formula; symmetry; case; method; CBM effective mass [m_e]
KLaSn2O6; I-42m; -1.5% biaxial strain in the (001) plane; DFT-PBEsol; 0.33